## dipolar dissociation (DD) channel e⁻ + SiHBr3 → H⁻ + [SiBr3]⁺ + e⁻ (gas phase)
B2GP-PLYP-D3(BJ)//ωB97X-D3(BJ) results
remark: not checked against measurements
thermochemical threshold Eth(0 K): 10.68 eV